SOGGA predicts that Hg$_2$S$_2$Se$_3$Zn$_3$ (R3m) has an energy of formation of -0.44 eV/atom.
HSE06 predicts that PbSnTe$_3$Tl$_2$ (Cm) has an energy of formation of -0.33 eV/atom.
PBEsol gives Hf$_2$PtV (Fm-3m) an energy of formation of -0.44 eV/atom.
PBEsol predicts that Li$_2$NaO$_3$ (R32) has an energy of formation of -1.19 eV/atom.
PBEsol+D3(BJ) gives Bi$_4$Sb$_2$Se$_3$ (P-3m1) an energy of formation of -0.17 eV/atom.
HSE06 gives Al$_4$ScV$_2$ (I4/mmm) an energy of formation of -0.43 eV/atom.
AM05 gives Al$_2$C$_4$Nb$_3$Ti$_3$ (P3m1) (remark: doubtful: it includes the strain energy of another functional's geometry) an energy of formation of -0.75 eV/atom.
SevenNet-l3i5 (machine-learned potential) gives Al$_2$Cu$_2$Ga (P-3m1) an energy of formation of -0.15 eV/atom.
r2SCAN predicts that N$_2$NbW$_2$Zr (Amm2) has an energy of formation of -0.61 eV/atom.
r2SCAN+rVV10 gives Pb3Si5Ge8 (R3m) (remark: doubtful: it includes the strain energy of another functional's geometry) an energy of formation of 0.20 eV/atom.
SCAN gives Al$_6$CoNi$_2$PtRu$_2$ (I4mm) (remark: doubtful: it includes the strain energy of another functional's geometry) an energy of formation of -0.93 eV/atom.
PET-MAD-S 1.6 (machine-learned potential) predicts that Hf$_2$S$_2$Te$_4$Zr (C2/m) (remark: doubtful: it includes the strain energy of another functional's geometry) has an energy of formation of -1.29 eV/atom.
HSE06 predicts that Al$_3$Zr$_4$ (P6/mmm) has an energy of formation of -0.53 eV/atom.
r2SCAN predicts that Al$_{10}$NbTi (P312) has an energy of formation of -0.22 eV/atom.
r2SCAN predicts that Ba4GeS5 (I4) has an energy of formation of -1.96 eV/atom.
MACE-MPA-0 (machine-learned potential) gives LaAgAu3In (R3m) an energy of formation of -0.45 eV/atom.
PBEsol predicts that HfAu2Cu (P4/mmm) has an energy of formation of -0.33 eV/atom.
PBEsol predicts that RhV$_8$ (I4/mmm) has an energy of formation of -0.18 eV/atom.
r2SCAN+D4 predicts that BTe (R-3m) has an energy of formation of 0.13 eV/atom.
PBEsol predicts that AlInLa$_2$ (Fm-3m) has an energy of formation of -0.42 eV/atom.
PET-OMat-S (machine-learned potential) gives AuBaIn$_2$Si (I4mm) an energy of formation of -0.46 eV/atom.
PBEsol predicts that AgAlF$_6$Tl$_2$ (Fm-3m) has an energy of formation of -2.33 eV/atom.
MS0 predicts that Co$_2$Mn (Fd-3m) has an energy of formation of -0.07 eV/atom.
PET-MAD-S 1.6 (machine-learned potential) gives Ge$_3$S$_2$Se (Immm) an energy of formation of -0.15 eV/atom.